- decomposition of adsorbed Mo(C6H6)(CO)3 to adsorbed Mo(CO)3 and adsorbed C6H6 on Mo(110) with 11.4 preadsorbed O atoms per nm², slab area 1.75 × 10⁻¹⁴ cm² per cell: optB88-vdW//rev-vdW-DF2 (remark: the same calculation in rev-vdW-DF2 missed its lab check on clean surfaces' barriers; the layer has a lower arrangement that the search missed; the surface itself rearranges; the layer rearranges into a higher form than its reference, and a lower one may exist; only an estimate, as no saddle converged) ETS − E(gas-phase reactant) 0.59 eV
- the reaction SiI3N(CH3)2* → SiI2N(CH3)2* + I* on Si-terminated hexagonal MoSi2(10-11): RPBE//rev-vdW-DF2 (remark: the surface itself rearranges) ETS − E(gas-phase reactant) 0.84 eV
- reaction Ru(cymene)(chd)* → Ru(cymene)* + chd* on Ru(0001) precovered with 0.6 cymene per nm², 1.59 nm² cell, chd: 1,3-cyclohexadiene, cymene: p-cymene: RPBE//rev-vdW-DF2 (remark: DFT didn't follow the whole path; the saddle is mainly another motion than the bond's breaking) ETS − E(gas-phase reactant) 5.57 eV
- reaction Cu(hfac)2* → Cu(hfac)* + hfac* on Al-terminated θ-CuAl2(001) precovered with 3.8 CH3 per nm², 1.83 nm² cell, hfac: hexafluoroacetylacetonate: rev-vdW-DF2 (remark: this method missed its lab check on clean surfaces' barriers; the saddle has no imaginary mode on a rigid slab; the surface itself rearranges; the search may have missed a lower arrangement of the layer) ETS − E(gas-phase reactant) -5.55 eV
- SiBr3Cl(a) → SiBr2Cl(a) + Br(a) on the Si-terminated (111) face of TiSi2, Strukturbericht C54: RPBE//rev-vdW-DF2 ETS − E(gas-phase reactant) 0.89 eV
- C2H6(ads) → C2H5(ads) + H(ads) on Ti5Si3(0001) with mixed Si/Ti termination: RPBE//rev-vdW-DF2 (remark: its magnetic state may differ from rev-vdW-DF2's; the program warned about an electronic state) ETS − E(gas-phase reactant) 0.94 eV
- elementary step CH3CH2OH* → CH2CH2OH* + H* on F-covered Ir(111) with 11.6 preadsorbed F atoms per nm², slab area 1.03 × 10⁻¹⁴ cm² per cell: r2SCAN+rVV10//rev-vdW-DF2 (remark: the same calculation in rev-vdW-DF2 missed its lab check on clean surfaces' barriers; any barrier to entering the layer is left out) ETS − E(gas-phase reactant) -2.09 eV
- HCl* → Cl* + H* on Cl-precovered Rh(111) (7.0 Cl atoms/nm²), slab area 1.01 × 10⁻¹⁴ cm² per cell: r2SCAN+rVV10//rev-vdW-DF2 (remark: the same calculation in rev-vdW-DF2 missed its lab check on clean surfaces' barriers; any barrier to entering the layer is left out; the slab's lower magnetic state isn't used) ETS − E(gas-phase reactant) 0.13 eV
- the reaction SiI4* → SiI3* + I* on Si-terminated IrSi(011) (axes b < a < c): RPBE//rev-vdW-DF2 (remark: it probably has a faster way to split; an earlier saddle may be higher; a reactant or product has no intact minimum) ETS − E(gas-phase reactant) -0.11 eV
- CH3C(CH2)CH3(ads) → CH3C(CH2)CH2(ads) + H(ads) on NiAl(110) with mixed Al/Ni termination: RPBE//rev-vdW-DF2 ETS − E(gas-phase reactant) 1.34 eV
- transfer of the acetylacetonate ligand from adsorbed Al(CH3CH(CH2)CH3)2(acac) to the Al/Co-terminated CoAl(110) surface to leave adsorbed Al(CH3CH(CH2)CH3)2, acac: acetylacetonate: RPBE//rev-vdW-DF2 (remark: the program warned about an electronic state; DFT didn't follow the whole path) ETS − E(gas-phase reactant) 1.80 eV
- dissociation of adsorbed Al(CH3)3 into adsorbed Al(CH3)2 and CH3 on mixed Al/Sc-terminated Al3Sc(111) precovered with 16.4 aluminum atoms per nm², slab area 1.16 × 10⁻¹⁴ cm² per cell: rev-vdW-DF2 (remark: this method missed its lab check on clean surfaces' barriers; the surface itself rearranges; only an estimate, as no saddle converged) ETS − E(gas-phase reactant) -1.13 eV, change in transition-state energy from the clean surface, with both energies relative to the gas -0.27 eV
- SiH2Cl2(ads) → SiH2Cl(ads) + Cl(ads) on NiSi(111) with mixed Ni/Si termination: RPBE//rev-vdW-DF2 (remark: the saddle is mainly another motion than the bond's breaking; further bonds break past the saddle) ETS − E(gas-phase reactant) 0.72 eV